DFT results

bare Ru(0001), tricarbonyl(2,3-dimethylbutadiene)ruthenium adsorbed on a full inhibitor layer of (dimethylamino)trimethylsilane (bound by SiMe3(NMe2) → SiC5H14N* + ½ H2; 1.9 per nm²), less one molecule per cell,, 1.57 nm² cell / r2SCAN+rVV10 / nearest-neighbor distance from the molecule's C to surface Ru 1.92 angstrom / precursor Ru height above the top non-hydrogen atom of the undisturbed layer -2.3 angstrom / Q$_{Bader}$(adsorbate) -1.54 e